Computed values

TiRhPdGa (F-43m) was studied in r2SCAN meta-GGA, where its formation energy from the elements equals -0.76 eV/atom.
K$_2$In$_2$SiS$_4$ (P2$_1$) was studied in r2SCAN meta-GGA, where its formation energy from the elements equals -0.95 eV/atom.